- m-HfO$_{2}$, Nb–N complex (Nb$_{\mathrm{Hf}}$–N$_{\mathrm{O}}$), charge -1, spin 1/2, on the O site with 4 Hf at a mean 2.20 Å, about C1 symmetry, nucleus: Hf with 7 O at 2.05 to 2.25 Å, 3.44 Å from the atom with the most spin: r2SCAN on HSE06 geometries net unpaired spin inside the atomic Voronoi polyhedron 0.006 electrons
- 4H-SiC, O–Mg complex (O$_{\mathrm{C}}$–Mg$_{\mathrm{Si}}$), 4H polytype, charge +1, spin 1/2, on the hexagonal site of C and the quasi-cubic site of Si, about C1 symmetry, nucleus: Si with 4 C at 1.85 to 1.89 Å, 1.85 Å from the atom with the most spin, the lower in isotropic coupling's size of 2 such: PBEsol on HSE06 geometries net unpaired spin inside the atomic Voronoi polyhedron 0.005 electrons